RPBE//r2SCAN+rVV10 predicts that the reaction PH3(g) → PH2* + H* (dissociative adsorption; PH2 goes to the Si rest atom and H to the Si adatom) at an adatom and the nearest rest atom (bare Si and bare Si) on bare Si(111)-(2×2) surface with adatoms (1.54 nm² supercell) (remark: not checked against measurements; the path was followed in a higher electronic state; the surface has already gained unpaired spins) has a reactant adsorption energy (negative if bound) of 0.02 eV.